Simulation summary

When the reaction N-H* + SiH3(nBu) → N-SiH2(nBu)* + H2 (SiH3(nBu) = butylsilane) on amorphous Si3N4 with surface densities of 4.3 NH2 and 4.3 NH per nm² (1.16 nm² cell) is calculated with optB88-vdW//r2SCAN+rVV10 (remark: r2SCAN+rVV10 missed its lab check on barriers; its edge-sharing tetrahedra may be unusually reactive; one patch of a glass that a learned potential made; the slab has a lower form), the ΔE‡ (from the adsorbed state) is 1.60 eV and the transition-state energy referenced to the reactants at infinite separation is 0.80 eV.
We ran RPBE//r2SCAN+rVV10 on the reaction O-H* + O-SiH2(NEt2)* → (O)2SiH2* + HNEt2 (later ligand exchange; following O-H* + SiH2(NEt2)2 → O-SiH2(NEt2)* + HNEt2; the grafted Si is bonded to one O of the surface) on amorphous SiO2 with 4.1 OH per nm² (1.45 nm² cell) (remark: r2SCAN+rVV10 missed its lab check on barriers; may be largely strain; one patch of a glass that a learned potential made) and found that its reaction barrier is 0.53 eV, its barrier for the back reaction of the adsorbed products is 0.57 eV and its overall energy barrier including desorption (largest rise from any state to a later one) is 0.53 eV.
We ran ωB97M-V//r2SCAN+rVV10 on the reaction OH* + benzotriazole → C6H4N3* + H2O on a-HfO2 with an OH site density of 6.7 sites/nm² (1.19 nm² cell) (remark: r2SCAN+rVV10 missed its lab check on barriers; a lower path may exist; one patch of a glass that a learned potential made; other bonds change too) and found that its ΔE‡ (from the adsorbed state) is 0.54 eV and its transition-state energy referenced to the reactants at infinite separation is -1.09 eV.
When the reaction Ta(NMe2)5 → Ta(NMe2)4* + NMe2* (Ta(NMe2)5 = pentakis(dimethylamido)tantalum) at a full inhibitor layer of (dimethylamino)trimethylsilane (bound by SiMe3(NMe2) → SiC5H14N* + ½ H2; 2.0 per nm²), less one molecule per cell, on W(110) (clean surface) (1.48 nm² cell) is calculated with rev-vdW-DF2//r2SCAN+rVV10 (remark: not checked against measurements; its electronic state is in doubt; the top may be a constrained point on the way into the layer), the ΔE‡ (from the adsorbed state) is 1.05 eV.
We ran r2SCAN+rVV10 on the reaction O-H* + SnCl4 → O-SnCl3* + HCl on a-Si2N2O (NH2: 1.7 nm⁻², OH: 3.4 nm⁻², NH: 3.4 nm⁻²) (1.18 nm² cell) (remark: this method missed its lab check on barriers; its edge-sharing tetrahedra may be unusually reactive; one patch of a glass that a learned potential made; the slab has a lower form) and found that its ΔE‡ (from the adsorbed state) is 0.97 eV and its transition-state energy referenced to the reactants at infinite separation is -0.42 eV.
When the reaction C2H5O* + H2 → EtOH + H* at a full inhibitor layer of ethanol (bound by EtOH + OH* → C2H5O* + H2O; 4.1 per nm²) on a-TiO2 with an OH site density of 4.1 sites/nm² (1.46 nm² cell) is calculated with HSE06-D3(BJ)//r2SCAN+rVV10 (remark: r2SCAN+rVV10 missed its lab check on layers' densities and losses; one patch of a glass that a learned potential made), the ΔE‡ (from the adsorbed state) is 1.34 eV, the transition-state energy referenced to the reactants at infinite separation is 1.23 eV, the E(adsorbed products) − E(separated reactants) is 0.92 eV, the net reaction energy with reactants and products at infinite separation is 1.35 eV and the ΔE_des (gaseous product) is 0.43 eV.
When the reaction BH3(g) → BH2* + H* (dissociative adsorption; BH2 goes to the Ge atom and H to the Sn atom) at neighbouring atoms of two dimers in one row (bare Ge and bare Sn) on clean Ge(001) 2×1 (2.56 nm² cell) is calculated with r2SCAN+rVV10 (remark: this method missed its lab check on barriers; a higher saddle may lie on the way), the transition-state energy relative to the adsorbed state is 1.07 eV, the apparent barrier referenced to separated reactants is -0.41 eV and the reverse activation barrier Ea(rev) is 0.37 eV.
We ran optB88-vdW//r2SCAN+rVV10 on the reaction O-H* + Ru(EtCp)(NC4H4) → O-Ru(NC4H4)* + EtCpH (Ru(EtCp)(NC4H4) = (ethylcyclopentadienyl)(pyrrolyl)ruthenium) on hydroxylated monoclinic ZrO2(-111) facet bearing 4.5 bridging OH groups per square nanometer (1.33 nm² cell) (remark: r2SCAN+rVV10 missed its lab check on barriers; a higher saddle may lie on the way) and found that its ΔE‡ (from the adsorbed state) is 1.87 eV and its transition-state energy referenced to the reactants at infinite separation is 0.16 eV.
We ran RPBE//r2SCAN+rVV10 on the reaction As (second layer) + Si (top layer) → As (top layer) + Si (second layer) (direct exchange between the top two layers; the two bonded atoms swap places directly, with no adatom or vacancy to help) on clean strained-Si (001) surface (2×1, −1.5% in-plane strain) (2.29 nm² cell) (remark: not checked against measurements) and found that its reaction barrier is 0.84 eV and its reverse activation barrier Ea(rev) is 1.79 eV.
We ran ωB97M-V//r2SCAN+rVV10 on the reaction Cl* + H* → HCl(g) (recombinative desorption) with one atom from each of two neighbouring top atoms that aren't dimerised (SiH-Cl and SiH-H) on otherwise H-terminated Ge(001)-(2×1) with a top layer of Si (2.56 nm² cell) (remark: r2SCAN+rVV10 missed its lab check on barriers; a lower path may exist) and found that its reaction barrier is 2.42 eV and its barrier for the back reaction of the adsorbed products is 1.45 eV.
We ran r2SCAN+rVV10 on the reaction OH* + N2H4 → NHNH2* + H2O (surface group's replacement) on InGaZnO4 (amorphous, OH coverage 6.9 nm⁻²) (1.16 nm² cell) (remark: not checked against measurements; a higher saddle may lie on the way; one patch of a glass that a learned potential made; the barrier may be largely the molecule's release from another site) and found that its transition-state energy above the adsorbed reactants is 1.06 eV, its E(TS) − E(separated reactants) is -0.39 eV, its transition-state energy relative to the adsorbed products is 0.82 eV and its overall energy barrier including desorption (largest rise from any state to a subsequent one) is 1.24 eV.
We ran r2SCAN+rVV10 on the reaction O-HfCl3* + H2O → O-HfCl2(OH)* + HCl (co-reactant's ligand exchange; following O-H* + HfCl4 → O-HfCl3* + HCl; the grafted Hf is bonded to one O and two OH of the surface) on hydroxylated (0001) slab of hexagonal La2O3 bearing 10.0 OH per square nanometer of surface (1.20 nm² cell) (remark: this method missed its lab check on barriers; a higher saddle may lie on the way; a lower path may exist; the barrier may be largely the molecule's release from another site) and found that its transition-state energy relative to the adsorbed state is 1.67 eV, its apparent barrier referenced to separated reactants is 0.70 eV and its reverse activation energy from an intermediate is 1.35 eV.
When the reaction HfCl4 → HfCl3* + Cl* at a full inhibitor layer of acetylacetone (enol) (bound by Hacac → C5H7O2* + ½ H2; 2.7 per nm²), less one molecule per cell, on Cu(111) (clean surface) (1.48 nm² cell) is calculated with optB88-vdW//r2SCAN+rVV10 (remark: not checked against measurements; its electronic state is in doubt), the ΔE‡ (from the adsorbed state) is 1.00 eV.
When the reaction O-H* + Mo(MeCp)(CO)2(NO) → O-Mo(CO)2(NO)* + MeCpH (Mo(MeCp)(CO)2(NO) = dicarbonyl(methylcyclopentadienyl)(nitrosyl)molybdenum) on native copper oxide modeled as Cu2O(100) with 5.6 bridging OH nm⁻² (1.43 nm² cell) is calculated with optB88-vdW//r2SCAN+rVV10 (remark: r2SCAN+rVV10 missed its lab check on barriers), the ΔE‡ (from the adsorbed state) is 1.27 eV and the transition-state energy referenced to the reactants at infinite separation is 0.33 eV.
We ran r2SCAN+rVV10 on the reaction O-H* + (O)2MoCl3* → (O)3MoCl2* + HCl (later ligand exchange; following O-H* + MoCl5 → O-MoCl4* + HCl and then O-H* + O-MoCl4* → (O)2MoCl3* + HCl; the grafted Mo is bonded to two O and one OH of the surface) on hydroxylated α-Al2O3(0001), with 15.3 bridging OH per nm² (1.37 nm² cell) (remark: this method missed its lab check on barriers; a higher saddle may lie on the way) and found that its transition-state energy relative to an intermediate is 0.84 eV, its reverse activation energy from an intermediate is 0.51 eV and its overall energy barrier including desorption (largest rise from any state to a later one) is 1.03 eV.
We ran optB88-vdW//r2SCAN+rVV10 on the reaction BuNH2 → C4H10N* + H* (by C-H scission, on the surface's metal atoms; BuNH2 = butylamine) on bare TiN(100) slab (1.16 nm² cell) (remark: r2SCAN+rVV10 missed its lab check on barriers) and found that its ΔE‡ (from the adsorbed state) is 1.79 eV and its transition-state energy referenced to the reactants at infinite separation is 0.46 eV.